r²SCAN gives Au2CuSbSe4 in I-42m (at 1.5 GPa) (remark: without LO-TO splitting) a highest zone-center phonon of 195 cm-1.
EAM (force field) predicts that Ni3Pd in Pm-3m (on the lattice of Ni3Fe) (remark: without LO-TO splitting) has a highest zone-center phonon of 327 cm-1.
GGA-PBEsol gives CaSb2S3O in #8 (remark: without LO-TO splitting) a highest zone-center phonon of 512 cm-1.
LDA gives AgSnF6 in P-1 (remark: doubtful; without LO-TO splitting) a highest zone-center phonon of 546 cm-1.